Simulation summary

1. wurtzite AlN, substitutional carbon on the nitrogen site complexed with substitutional carbon on the nitrogen site, charge +1, spin 1/2, about Cs symmetry, nucleus: N with 4 Al at 1.88 to 1.90 Å, 3.23 Å from the atom with the most spin, mean of 2 alike: PBEsol on HSE06 geometries (remark: this charge is never the stable one) isotropic part of the nitrogen-14 hyperfine tensor 3.65 MHz, ¹⁴N dipolar HFCC A_dip (A∥ = A_iso + 2A_dip) 1.26 MHz, e²Qq/h (¹⁴N) -0.34 MHz, integrated spin magnetization in the atom's Voronoi volume 0.024 electrons
2. h-BN, substitutional magnesium on the boron site complexed with a hydrogen interstitial, at the measured lattice, charge -1, spin 1/2, about Cs symmetry, nucleus: N with 1 H at 1.02 Å, 2 B at 1.44 Å and 1 Mg at 2.17 Å, 3.69 Å from the atom with the most spin: PBEsol on HSE06 geometries (remark: this charge is never the stable one) isotropic part of the nitrogen-14 hyperfine tensor 8.32 MHz, ¹⁴N dipolar HFCC A_dip (A∥ = A_iso + 2A_dip) 1.34 MHz, e²Qq/h (¹⁴N) -1.32 MHz, integrated spin magnetization in the atom's Voronoi volume 0.026 electrons
3. wurtzite GaN (P63mc), Cd on Ga's site next to In on Ga's site, charge +1, spin 1, about C1 symmetry, nucleus: N with 3 Ga at 1.94 to 1.96 Å and 1 Cd at 2.19 Å, with the most spin: r²SCAN on HSE06 geometries (remark: in a test radical the isotropic part was over 25% off the all-electron value) isotropic part of the nitrogen-14 hyperfine tensor 9.57 MHz, ¹⁴N dipolar HFCC A_dip (A∥ = A_iso + 2A_dip) 6.37 MHz